Simulation summary

Within DFT (PBEsol), indium gallium aluminum arsenide (InGaAlAs3) in #156 is found to have a Debye temperature (elastic) of 304.3 K.

ZrIn2N3 in Immm was studied in MACE-MPA-0 (machine-learned potential), where its Debye temperature (elastic) equals 336.6 K.

tantalum titanium vanadium selenide (Ta2TiVSe8) in #12 was studied in PET-OMat-S (machine-learned potential), where its Debye temperature (elastic) equals 306.6 K.

ordered GaP0.4As0.6 in #44 was studied in PET-OMAD-S+D3(BJ) (machine-learned potential), where its Debye temperature (elastic) equals 339.0 K.

the Ta-Mo-Co compound Ta2MoCo in #225 was studied in DFT (PBE), where its Debye temperature (elastic) equals 345.8 K.

the Li-Gd-Ag compound LiGd3Ag4 in #229 was studied in PET-OMat-S (machine-learned potential), where its Debye temperature (elastic) equals 167.7 K.

Within r2SCAN meta-GGA, ordered InP0.5As0.5 in #31 is found to have a Debye temperature (elastic) of 271.7 K.

Within SevenNet-l3i5 (machine-learned potential), ordered Ba0.5Sr0.5HfO3 in #225 is found to have a Debye temperature (elastic) of 481.3 K.

Co3Ag3Cu3In2Pd in P3m1 was studied in MACE-MPA-0 (machine-learned potential), where its Debye temperature (elastic) equals 238.4 K.

Within DFT (PBEsol), ordered In0.75Ga0.25P in #38 is found to have a Debye temperature (elastic) of 318.4 K.

Within DFT (PBE), In4Sb2AsP in P-42m (remark: doubtful) is found to have a Debye temperature (elastic) of 202.1 K.

Within DFT (PBEsol), ordered Hf0.5Zr0.5Ge0.5Si0.5O4 in #82 is found to have a Debye temperature (elastic) of 590.2 K.

ordered Ga0.75Al0.25N in #6 was studied in GFN1-xTB (tight binding), where its Debye temperature (elastic) equals 468.0 K.

TaPO in #14 was studied in DFT (PBE), where its Debye temperature (elastic) equals 282.3 K.

ordered In0.75Ga0.25As0.5Sb0.5 in #8 was studied in PET-MAD-S 1.6 (machine-learned potential), where its Debye temperature (elastic) equals 224.2 K.

ordered In0.5Ga0.25Al0.25Sb in #25 was studied in r2SCAN meta-GGA, where its Debye temperature (elastic) equals 236.0 K.